First-principles data

α-cristobalite SiO2(101) surface with 4.9 single silanols/nm², etch step (*O)3Si(OH) + H2O(g) + NH3(g) → (*O)2Si(OH)2 + *OH + NH3(g) (H2O breaking the Si-O back bond, with NH3 as the proton's relay), 1.63 nm² slab model | r2SCAN+rVV10 | position of the slab's highest filled level prior to reaction, with the vacuum level set to zero: -8.31 eV | slab LUMO energy vs. vacuum before the reaction step: -1.59 eV | highest occupied eigenvalue of the reacted slab, referenced to the vacuum level, with no gas-phase products present: -8.13 eV | lowest unoccupied energy level of the slab relative to vacuum after the reaction step and removal of any gaseous product: -1.65 eV